DFT results

r2SCAN ΔSCF on r2SCAN+rVV10 geometries run on clean (111) surface of rhodium, surface Rh atom (bonded to 9 Rh, and to Zn of the adsorbate; level with the adsorbate-free surface's top heavy atom; one of 3 alike) beside the adsorbed product of the step ZnEt2 → ZnEt* + Et*, areal coverage of 1.01 per square nanometer (remark: its lab check passed, but had no case like this; the product may have lower forms) finished: core-level Rh 3d5/2 binding energy (from the Fermi level, calibrated to one measured line) = 306.80 eV, core-level Rh 3d5/2 binding-energy shift (relative to the substrate's own line) = -0.42 eV, initial-state part of the Rh 3d5/2 shift (relative to the substrate's own line) = -0.49 eV, final-state (screening) part of the Rh 3d5/2 shift (relative to the substrate's own line) = 0.07 eV